{"formula": "gas-phase reaction HN(CH3)2 + Si(NH2)4 → NH3 + Si(NH2)3(N(CH3)2)", "case": "second reactant: a molecular model of an amino group; surface modeled: silicon nitride", "xc": "transition-state theory with Eckart tunneling on PBE0-D3(BJ)//ωB97X-D3(BJ)", "remark": "not checked against measurements; part of the path wasn't followed, so the barrier may be higher", "log10 k_HPL at 100 °C (k in cm³/molecule/s)": -27.9, "log10 k_HPL at 200 °C (k in cm³/molecule/s)": -25.3, "log10 k_HPL at 300 °C (k in cm³/molecule/s)": -23.5, "log10 k_HPL at 400 °C (k in cm³/molecule/s)": -22.2}
{"formula": "gas-phase ligand exchange Pt(MeCp)(CH3)3 + SiH3N(CH3)2 → Pt(N(CH3)2)(MeCp)(CH3)2 + SiH3CH3", "xc": "transition-state theory with Eckart tunneling on r2SCAN-D4//ωB97X-D3(BJ)", "remark": "not checked against measurements", "log10 k_HPL at 100 °C (k in cm³/molecule/s)": -41.7, "log10 k_HPL at 200 °C (k in cm³/molecule/s)": -36.6, "log10 k_HPL at 300 °C (k in cm³/molecule/s)": -33.2, "log10 k_HPL at 400 °C (k in cm³/molecule/s)": -30.8}